{"formula": "InGaAl2P4", "sg": "R3m", "case": "(11-20) surface, 9.8 Å film", "xc": "GGA-PBE", "ionization potential (IP) [eV]": 5.48}
{"formula": "HInO2", "sg": "Pmn2_1, orthorhombic", "case": "(100) surface plane, film 8.1 angstroms in thickness", "xc": "PBE0@PBE", "ionization potential (IP) [eV]": 7.86}
{"formula": "gamma-GaSe", "sg": "R3m", "case": "sheet, 2 layers", "xc": "revPBE+D3(BJ)", "ionization potential (IP) [eV]": 5.38, "lab value": "GaSe (phase not stated): ionisation energy = 5.4 eV"}
{"formula": "In3Ga3Se4S2", "case": "two-dimensional crystal", "xc": "r2SCAN meta-GGA", "remark": "doubtful", "ionization potential (IP) [eV]": 6.30}
{"formula": "NaAuSe", "sg": "P6_3/mmc, hexagonal", "case": "(11-20) surface plane, film 8.8 angstroms in thickness", "xc": "GGA-PBEsol", "ionization potential (IP) [eV]": 5.19}
{"formula": "ε-indium monoselenide", "case": "two-dimensional crystal, 2-layer", "xc": "PBE+D3(BJ)", "ionization potential (IP) [eV]": 5.63}
{"formula": "Ga2SeS", "sg": "P3m1, trigonal", "case": "two-dimensional crystal, 1-layer-thick film", "xc": "DFT-LDA", "remark": "doubtful", "ionization potential (IP) [eV]": 6.47}
{"formula": "HfO2", "sg": "P42/nmc", "case": "(100) surface, 10.8 Å film", "xc": "GGA-PBEsol", "ionization potential (IP) [eV]": 5.95}
{"formula": "rutile stannic oxide", "case": "(100) surface plane, film 11.9 angstroms in thickness", "xc": "PW91", "ionization potential (IP) [eV]": 8.13, "lab value": "SnO2 (P42/mnm): ionisation energy = 7.9 eV"}
{"formula": "Ta2O5", "sg": "Cmmm", "case": "(010) surface, 13.0 Å film", "xc": "GGA-PBEsol", "ionization potential (IP) [eV]": 5.64}
{"formula": "zinc-blende aluminium phosphide", "sg": "F-43m, cubic", "case": "(110) surface plane, film 9.7 angstroms in thickness", "xc": "PBE+D3(BJ)", "ionization potential (IP) [eV]": 5.70}
{"formula": "In2Al2N3P", "sg": "Cm, monoclinic", "case": "(010) surface plane, film 8.8 angstroms in thickness", "xc": "PBE+D3(BJ)", "ionization potential (IP) [eV]": 5.30}